Hf2TiTe6 (R-3), sheet, 2 layers / HSE06+D3(BJ) (remark: doubtful: the k-mesh, or the interpolation on it, may be too coarse) / DOS within ~0.2 eV of EF 0.203 states/eV per atom
RbLuO2 (P63/mmc), (11-20) surface, 6.8 Å film / DFT (r2SCAN) / calculated minimum vertical band gap 2.313 eV
Al8 Ni1 Pt3 Ru4 (I4/mmm) / DFT (r2SCAN) / calculated band gap 0.00 eV
γ-InSe, Au-on-In substitution (Au_In) (site 2 of 2), doped with 25% gold / r2SCAN+rVV10 / average distance from the dopant site to its 4 nearest neighbors 2.608 angstrom / atomic volume change ΔΩ/Ω0 4.334 %